Calculated properties

We ran PBEsol+D3(BJ) on GaB₄As₅ (100) in Imm2, orthorhombic (6.9 Å film) and found that its electron affinity is 4.7 eV.

When CdInPSe (112̄0) in R3m, rhombohedral (6.3 Å film) is calculated with r²SCAN+D4, the electron affinity is 4.1 eV.